First-principles data

## COH* → OH* + C* on Si/Ti-terminated Ti5Si3(0001)
harmonic transition-state theory on r2SCAN+rVV10//rev-vdW-DF2 results
remark: the same calculation in rev-vdW-DF2 missed its lab check on barriers; run without spin, with rev-vdW-DF2's change with spin added; the program warned about an electronic state; an adsorbed atom has sunk below the surface
log₁₀(k_−1/s⁻¹), reverse step, per site with θ = 1 for each reacting adsorbate, T = 300 °C: -33.4

## Co (P6_3/mmc), free-standing 1.19 nm thick (0001) film, thickness: 6 atomic layers, adsorbate: O (ordered, top side only), coverage: 9.6 atoms/nm²
RPBE on rescaled PBEsol geometries results
remark: not checked against measurements
adsorption energy per O atom relative to ½ O2 (negative = bound, no ZPE): -1.97 eV

## the gas-phase protolysis Zn(C2H5)2 + H2O2 → Zn(C2H5)(OOH) + C2H6
transition-state theory with Eckart tunneling on PW6B95-D3(BJ)//ωB97X-D3(BJ) results
remark: the same calculation in ωB97M-V missed its lab check on rates
log10 of the bimolecular rate constant in cm³/(molecule·s) at 100 °C (high-pressure limit): -21.8
log10 of the bimolecular rate constant in cm³/(molecule·s) at 200 °C (high-pressure limit): -20.3
log10 of the bimolecular rate constant in cm³/(molecule·s) at 300 °C (high-pressure limit): -19.3
log10 of the bimolecular rate constant in cm³/(molecule·s) at 400 °C (high-pressure limit): -18.5

## C occupying one Si site near the interface between (0001)-oriented 4H-SiC and its Al2O3 overlayer, 4.2 Å into the 4H-SiC from interface 1, the Si face, (0001), of 4H-SiC against Al2O3, at a site bonded to 4 C, Fermi level at the VBM of 4H-SiC, against graphite and Si
HISS results
remark: one site in one model; not checked against measurements
defect formation energy in charge state 0: 4.18 eV

## a regular Ga-O bond near the interface of amorphous SiO2 on β-Ga2O3(-201), 0.0 Å into the β-Ga2O3 from interface 1, total charge 0, reaction: Ga-O + HF → Ga-F + H-O
RPBE results
remark: one path at one site in one model; a route with other bond changes is lower; may include a change elsewhere in the stack; not checked against measurements
forward barrier height: 0.89 eV
barrier height for the reverse reaction: 0.46 eV

## an intermediate of the gas-phase ligand exchange Ta(CH3)3Cl2 + Zn(C2H5)2 → Ta(C2H5)(CH3)2Cl2 + Zn(C2H5)(CH3), singlet, with both the old and the new bonds, off the path
PBE0-D3(BJ)//ωB97X-D3(BJ) results
remark: not checked against measurements
298 K enthalpy referenced to the isolated reactants: 15.3 kJ mol⁻¹

## Zn2SnO4 (P4122) with Mo on 12.5% of the Zn sites (3.1×10²¹ cm⁻³), periodic array of neutral dopants, site beside 6 O, at the undoped r2SCAN lattice, no spin-orbit coupling
LAK on r2SCAN geometries results
remark: not checked against measurements; the Fermi level is uncertain
E_F relative to the CB edge: 1.765 eV

## fluorinated monoclinic HfO2(-111), with 18.3 F per nm², after adding 3.1 HF per nm², one impact of a neutral 25 eV Ar atom, normal incidence, aimed 0.1 Å from the highest Hf atom, on a line passing 0.82 Å from an F 1.7 Å above the top and 0.10 Å from an Hf at the top, slab at 0 K, depths below the host's highest atom, negative above it
r2SCAN molecular dynamics results
remark: the total energy wasn't well conserved; one trajectory, not a mean
PE gain (t = 1.2 fs): -0.01 eV
PE gain (t = 7.1 fs): 0.13 eV
PE gain (t = 13 fs): 1.59 eV
PE gain (t = 20.4 fs): 6.99 eV
PE gain (t = 29.5 fs): 2.04 eV
PE gain (t = 39.8 fs): 8.07 eV

## non-polar orthorhombic (Pbcn) HfO2 with La on 3.12% of the cation sites and P on 3.12% of the cation sites, stress-free, one quasi-random Hf30LaPO64 cell
HSE06 on r2SCAN+rVV10 geometries results
remark: not checked against measurements
total energy difference with respect to the polar Pca2_1 polymorph: 3.8 meV per formula unit

## amorphous Ga-Zn oxide (Ga:Zn = 5:1), O atom (bonded to 2 Ga and 1 Zn; 2.86 Å from the defect) at an O vacancy with two H 2.7 and 4.2 Å away (charge +2; as one H on metal and a hydroxyl; the missing O was bonded to 3 Ga; the metals nearest to the vacant site are Ga at 2.0 Å, Ga at 2.1 Å, Ga at 2.4 Å, Ga at 2.8 Å and Ga at 3.4 Å)
DFT-r2SCAN results
remark: such values missed their lab check; a learned potential made the glass
C_Q (e²qQ/h) of ¹⁷O: 6.09 MHz
asymmetry parameter η of the electric field gradient tensor: 0.36

## H2 on the (100) surface of iridium
rev-vdW-DF2 results
remark: this method missed its lab check on binding energies; some starts fell apart, so it may be short-lived
harmonic Gibbs free energy of adsorption at 10 Pa and 200 °C: 0.65 eV
harmonic Gibbs free energy of adsorption at 10 Pa and 300 °C: 0.79 eV
harmonic Gibbs free energy of adsorption at 10 Pa and 400 °C: 0.92 eV

## Ru(0001)/OsAl(110) contact with hcp Ru below and CsCl-type OsAl above, layers bottom-up, 10:5 surface cells, max. strain 2.4%, close-packed directions parallel
LAK + Landauer transport results
remark: the same calculation in r2SCAN missed its lab check on sharp joins of pure metals; an idealized interface
AR: 1.08 fΩ m²
⟨R⟩ for electrons impinging from the bottom Ru lead: 66.0 %
R̄ for electrons incident from the upper OsAl: 57.5 %
Landauer conductance per unit cross-sectional area: 0.5727 ×10¹⁵ S/m²

## theta-Al2O3 (C2/m), silicon-nitrogen pair (Si_Al–N_O), charge +1, spin 1/2, on the Al site with 4 O at a mean 1.77 Å and the O site with 3 Al at a mean 1.79 Å, about C1 symmetry, nucleus: Al with 5 O at 1.87 to 2.00 Å and 1 N at 1.97 Å, 1.97 Å from the atom with the most spin
r2SCAN on HSE06 geometries results
e²qQ/h of ²⁷Al: 3.69 MHz
net spin within the atom's Voronoi cell: -0.005 electrons

## single Al adatom at a B-type step on Al(111) with Ta in every other edge site
transition-state theory on RPBE with r2SCAN+rVV10's prefactor results
remark: the same calculation in r2SCAN+rVV10 missed its lab check on barriers; the added element's arrangement is assumed
per-path rate constant for interlayer hopping down the step at 25 °C: 2e+09 s⁻¹
per-path rate constant for interlayer hopping down the step at 100 °C: 8.4e+09 s⁻¹
per-path rate constant for interlayer hopping down the step at 250 °C: 4.4e+10 s⁻¹
per-path rate constant for interlayer hopping down the step at 400 °C: 1.1e+11 s⁻¹

## 4H-SiC, magnesium-magnesium pair (Mg_Si–Mg_Si), ground-state structure at each charge state q
DFT-r2SCAN results
remark: the spin is unsure; not checked against measurements
Ω_rel at q = 0: 14.7 Å3
strain derivative of the formation energy in charge state 0 under tensile biaxial strain in the (001) plane: -408 meV/%
strain derivative of the defect formation energy for uniaxial stress along [100] (tensile strain positive), charge state 0, minimum over defect orientations: -200 meV/%
strain derivative of the defect formation energy for uniaxial stress along [100] (tensile strain positive), charge state 0, maximum over defect orientations: -145 meV/%

## surface obtained by adding 1.2 N atoms per nm² to bare Mo(110), recoil ejection of MoN from the surface, collective kick of the MoN unit (shared ligands in) along the surface normal, outward, 10 Mo–Mo and 3 N–Mo bonds to the surface, Mo at −1.10 Å relative to the highest atom, 0.84 nm² cell, 0 K, one 9.319 eV trajectory, departing species = kicked atoms with ligands that went along, minus any shed
r2SCAN molecular dynamics results
surface-ward force on the departing fragment at 14.29 fs: 6.30 eV/Å
surface-ward force on the departing fragment at 28.73 fs: 3.71 eV/Å
surface-ward force on the departing fragment at 46.93 fs: -3.14 eV/Å
surface-ward force on the departing fragment at 63.65 fs: 3.00 eV/Å
surface-ward force on the departing fragment at 83.3 fs: 4.59 eV/Å
surface-ward force on the departing fragment at 114.18 fs: -0.54 eV/Å